We ran DFT-r2SCAN on W diffusion along the Σ17 (530)[001] symmetric tilt grain boundary in bcc Mo (remark: this method missed its lab check) and found that its ΔE_sub of W relative to the most stable W state there is 0.00 eV, its excess energy of the W_Mo–V_Mo defect complex over the most favorable W state there is 1.37 eV and its excess energy of interstitial or interstitialcy W over the most favorable W state there is 1.53 eV.